Calculated properties

crystal & space group & method & result & observed \\
\hline
LiBaCa$_3$C$_6$N$_3$ & R3m & r²SCAN & ρ$_{calc}$ 3.26 g/cc; cohesive energy per atom 5.59 eV/atom & - \\
NdTe & Fm$\bar{3}$m & PBE & ρ$_{calc}$ 7.01 g/cc; E$_{compound}$ − E$_{competing}$ phases -140 meV per atom; total density of states (TDOS) at E$_F$ 0.59 per eV per atom & density = 7.4 g/cm³ (cubic, theoretical density) \\